interfacial B diffusion step in Si(110)/SiO2 (model E, entry 21, path Si⁰→Si²⁺→O, r(Si-Si) = 2.37 Å, θ(Si-O-Si) = 134°, charge = +1) / r2SCAN (CP2K, on a learned potential's structure, repeats: 2x2x1) / formation energy relative to the atom in crystalline Si and a host with the same charge: 2.03 eV